{"compound": "gaseous SeMe(SMe)", "system": "name: (methanethiolato)(methyl)selenium", "method": "G0W0@ωB97X-D3(BJ)//ωB97X-D3(BJ)", "remark": "not checked against measurements", "binding energy of occupied level 9 (counted from the highest, with levels of like energy grouped) [eV]": 21.6, "binding energy of occupied level 10 (counted from the highest, with levels of like energy grouped) [eV]": 23.7, "binding energy of occupied level 11 (counted from the highest, with levels of like energy grouped) [eV]": 24.8}